{"compound": "Nb at the Σ3 symmetric tilt boundary with (112) boundary plane and [11̄0] tilt axis in fcc Ir", "system": "one solute per 0.72 nm² of GB, occupying the Ir site that is most compressed", "method": "DFT (r2SCAN)", "remark": "this method missed its lab check", "ΔE_seg (bulk Ir substitutional reference, negative = exothermic segregation) [eV]": 0.17}
{"compound": "Sn at the Ir(111)/α-quartz SiO₂(0001) coincidence interface with O-terminated SiO₂", "system": "substituting for Ir 0.2 Å from the interface plane, one solute atom per 0.83 nm², matched at 13:4 surface cells, rotated by 13.9°, SiO₂ strained by -0.4% and -0.4%", "method": "DFT (r2SCAN)", "remark": "not checked against measurements; an idealized interface, with no sites tried inside the SiO2; the partner has distorted", "ΔE_seg (bulk Ir substitutional reference, negative = exothermic segregation) [eV]": -1.81}